Calculated properties

crystal  case  functional  remark  zinc 2p core-level binding energy minus its mean value in the film without defects [eV]
a-In–Ga–Zn–O with cation ratio In:Ga:Zn = 2:1:3  Zn atom (neighbours O at 1.87, 2.06 and 2.09 Å; H at 1.61 Å; nearest metal Zn at 2.70 Å; 1.61 Å from the defect) at interstitial H (charge -1; as H on metal; nearest metals Zn at 1.6 Å, Zn at 1.9 Å, Zn at 2.1 Å, Zn at 2.3 Å and Zn at 3.0 Å)  r²SCAN ΔSCF  not checked against measurements; a learned potential made the glass; usually not the lowest form at this charge; without the cell's charged background, about 0.2 eV higher per unit of positive charge  -0.07